Simulation summary

r2SCAN-D4//ωB97X-D3(BJ) gives the HfBr⁻ + Br dissociation channel of electron attachment to an isolated HfBr2 molecule (remark: not checked against measurements) a thermochemical threshold at 0 K of 3.99 eV.
r2SCAN-D4//ωB97X-D3(BJ) predicts that the gas-phase dissociative electron attachment e⁻ + TaF5(CO) → TaF4(CO) + F⁻ (remark: not checked against measurements) has a thermochemical threshold at 0 K of 2.52 eV.
B2GP-PLYP-D3(BJ)//ωB97X-D3(BJ) gives the gas-phase dissociative ionization e⁻ + (SiMe2O)3 → C5H15O3Si3 (SMILES C[Si]1O[Si](C)(C)O[Si](C)(C)O1) + CH3⁺ + 2 e⁻ (parent molecule: hexamethylcyclotrisiloxane) (remark: not checked against measurements) a thermochemical threshold at 0 K of 13.79 eV.
r2SCAN-D4//ωB97X-D3(BJ) predicts that the gas-phase DI channel e⁻ + CoCl2(C2H4) → 2e⁻ + CoCl(C2H4)⁺ + Cl (remark: not checked against measurements) has a thermochemical threshold at 0 K of 11.29 eV.
r2SCAN-D4//ωB97X-D3(BJ) gives the gas-phase dissociative electron attachment e⁻ + MoO2Cl2(SMe2) → MoOCl2(SMe2)⁻ + O (remark: not checked against measurements) a thermochemical threshold at 0 K of 4.29 eV.
B2GP-PLYP-D3(BJ)//ωB97X-D3(BJ) gives the gas-phase dissociative ionization e⁻ + GeH3(tBu) → GeH3⁺ + tBu + 2 e⁻ (remark: not checked against measurements) a thermochemical threshold at 0 K of 10.88 eV.
CCSD(T)//ωB97X-D3(BJ) predicts that the gas-phase dissociative ionization e⁻ + tBuCOOH → (CH3)3CCO2⁺ (as loosely held pieces) + H + 2 e⁻ (parent molecule: pivalic acid) has a thermochemical threshold at 0 K of 10.42 eV.
CCSD(T)//ωB97X-D3(BJ) gives the gas-phase dissociative ionization e⁻ + InMe2(NH3) → InMe(NH3)⁺ + CH3 + 2 e⁻ (remark: not checked against measurements) a thermochemical threshold at 0 K of 7.87 eV.